First-principles data

We ran ωB97M-V//ωB97X-D3(BJ) on the gas-phase dissociation Ti(iPr)(OMe)3⁺ → Ti(iPr)(OMe)2⁺ (rearranged) + OCH3 (remark: not checked against measurements) and found that its D(0 K) is 3.08 eV.
We ran ωB97M-V//ωB97X-D3(BJ) on removal of one neutral CF3 fragment from the free Si(CF3)F2⁻ ion to leave SiF2⁻ (remark: not checked against measurements) and found that its D(0 K) is 3.92 eV.
When the gas-phase dissociation MoCp2(OH)2⁻ (rearranged) → MoCp2(OH) + OH⁻ is calculated with ωB97M-V//ωB97X-D3(BJ) (remark: not checked against measurements; a ground state's spin is unsure), the D(0 K) is 1.92 eV.
We ran ωB97M-V//ωB97X-D3(BJ) on the gas-phase dissociation MoH(CO)3⁻ → MoH(CO)2⁻ + CO (remark: not checked against measurements; unsure, as CCSD(T) disagrees; a ground state's spin is unsure) and found that its D(0 K) is 2.62 eV.
When the gas-phase dissociation Rh(EtCp)(C2H4)⁺ → Rh(C2H4)⁺ + EtCp is calculated with ωB97M-V//ωB97X-D3(BJ) (remark: not checked against measurements), the D(0 K) is 3.75 eV.
When the gas-phase dissociation RuCpMe(CO)2⁻ → RuCp(CO)2⁻ + CH3 is calculated with ωB97M-V//ωB97X-D3(BJ) (remark: not checked against measurements), the D(0 K) is 0.67 eV.
We ran ωB97M-V//ωB97X-D3(BJ) on RhCl(CO)3⁻(g) → Rh(CO)3⁻(g) + Cl(g) (remark: not checked against measurements) and found that its D(0 K) is 3.00 eV.
When the gas-phase dissociation Zr(MeCp)Me(OMe)⁺ → Zr(MeCp)Me⁺ + OCH3 is calculated with ωB97M-V//ωB97X-D3(BJ) (remark: not checked against measurements), the D(0 K) is 4.97 eV.
We ran ωB97M-V//ωB97X-D3(BJ) on the gas-phase dissociation HfI⁻ → Hf + I⁻ (remark: not checked against measurements; an atom's spin-orbit lowering may be too small) and found that its D(0 K) is 1.22 eV.
We ran ωB97M-V//ωB97X-D3(BJ) on the gas-phase dissociation LaH(OMe)2⁻ → La(OMe)2⁻ + H (remark: not checked against measurements) and found that its D(0 K) is 2.66 eV.
We ran ωB97M-V//ωB97X-D3(BJ) on the gas-phase dissociation LuCl⁺ → Lu⁺ + Cl (remark: not checked against measurements) and found that its D(0 K) is 3.68 eV.
We ran ωB97M-V//ωB97X-D3(BJ) on F loss from ZrFCl⁺ to give ZrCl⁺ in the gas phase (remark: not checked against measurements) and found that its D(0 K) is 6.21 eV.
We ran ωB97M-V//ωB97X-D3(BJ) on the gas-phase dissociation Hf(NMe2)3(OH)⁻ → Hf(NMe2)3⁻ + OH (remark: not checked against measurements; more diffuse functions might bind the anion more; the ion is at best metastable) and found that its D(0 K) is 5.04 eV.
When the breakup of the free negative ion WOBr3⁻ into WBr3 and O⁻ fragments is calculated with ωB97M-V//ωB97X-D3(BJ) (remark: not checked against measurements), the D(0 K) is 8.13 eV.
When the gas-phase dissociation Zr(CH2tBu)Cl3⁻ → ZrCl3⁻ + CH2tBu is calculated with ωB97M-V//ωB97X-D3(BJ) (remark: not checked against measurements; a ground state's spin is unsure), the D(0 K) is 2.78 eV.
We ran ωB97M-V//ωB97X-D3(BJ) on the gas-phase dissociation B2Br4⁺ → BBr2BBr⁺ + Br (parent molecule: diboron tetrabromide) (remark: not checked against measurements) and found that its D(0 K) is 1.72 eV.
When the gas-phase dissociation Ni(CO)3(NCMe)⁻ (in loosely held pieces) → Ni(CO)2(NCMe)⁻ + CO (NCMe: acetonitrile) is calculated with ωB97M-V//ωB97X-D3(BJ) (remark: not checked against measurements; the double hybrid and the other functionals disagree), the D(0 K) is 1.63 eV.
We ran ωB97M-V//ωB97X-D3(BJ) on the gas-phase dissociation Rh(C5Me5)(CO)⁺ → Rh(C5Me5) + CO⁺ (remark: not checked against measurements) and found that its D(0 K) is 10.14 eV.
When the gas-phase dissociation Si(O)Me⁺ → SiO⁺ + CH3 is calculated with ωB97M-V//ωB97X-D3(BJ) (remark: not checked against measurements), the D(0 K) is 4.26 eV.
When the gas-phase dissociation SiPh(OMe)2⁺ → SiPh(OMe) + OCH3⁺ (rearranged) is calculated with ωB97M-V//ωB97X-D3(BJ) (remark: not checked against measurements), the D(0 K) is 4.67 eV.
We ran ωB97M-V//ωB97X-D3(BJ) on the gas-phase dissociation SiMeCl⁺ → SiMe + Cl⁺ (remark: not checked against measurements) and found that its D(0 K) is 9.06 eV.
When the gas-phase dissociation GeMe3(NH2)⁺ → GeMe2(NH2)⁺ + CH3 is calculated with ωB97M-V//ωB97X-D3(BJ) (remark: not checked against measurements), the D(0 K) is 0.82 eV.
We ran ωB97M-V//ωB97X-D3(BJ) on the gas-phase dissociation Pd(allyl)(NH2)⁺ → Pd(NH2)⁺ + allyl (remark: not checked against measurements; unsure, as CCSD(T) disagrees) and found that its D(0 K) is 2.91 eV.
When the gas-phase dissociation SiCl3(acac)⁺ (in loosely held pieces) → SiCl3⁺ + acac (acac: acetylacetonato) is calculated with ωB97M-V//ωB97X-D3(BJ) (remark: not checked against measurements), the D(0 K) is 3.18 eV.
We ran ωB97M-V//ωB97X-D3(BJ) on F loss from GeF3(NH2)⁺ to give GeF2(NH2)⁺ in the gas phase (remark: not checked against measurements) and found that its D(0 K) is 3.02 eV.
When the gas-phase dissociation Mo(EtCp)(CO)2⁺ (rearranged) → Mo(EtCp)(CO)⁺ + CO is calculated with ωB97M-V//ωB97X-D3(BJ) (remark: not checked against measurements; far from the other functionals; a ground state's spin is unsure), the D(0 K) is 1.55 eV.
When the gas-phase dissociation P(tBu)Cl2⁻ → PCl2 + tBu⁻ is calculated with ωB97M-V//ωB97X-D3(BJ) (remark: not checked against measurements), the D(0 K) is 3.65 eV.
When the breakup of the free negative ion GeCl(OH)3⁻ into Ge(OH)3 and Cl⁻ fragments is calculated with ωB97M-V//ωB97X-D3(BJ) (remark: not checked against measurements), the D(0 K) is 1.39 eV.
We ran ωB97M-V//ωB97X-D3(BJ) on the gas-phase dissociation InCl(NMe3)⁻ → In(NMe3)⁻ + Cl (remark: not checked against measurements) and found that its D(0 K) is 4.78 eV.
We ran ωB97M-V//ωB97X-D3(BJ) on the gas-phase dissociation CrO2H2⁺ (rearranged) → CrO2H + H⁺ (remark: not checked against measurements; unsure, as CCSD(T) disagrees; the double hybrid and the other functionals disagree) and found that its D(0 K) is 7.80 eV.
We ran ωB97M-V//ωB97X-D3(BJ) on the gas-phase dissociation AlMe2(NMe3)⁺ → AlMe2 + NMe3⁺ (remark: not checked against measurements) and found that its D(0 K) is 4.21 eV.
We ran ωB97M-V//ωB97X-D3(BJ) on the gas-phase dissociation MoCl4I⁻ → MoCl4 + I⁻ (remark: not checked against measurements) and found that its D(0 K) is 1.84 eV.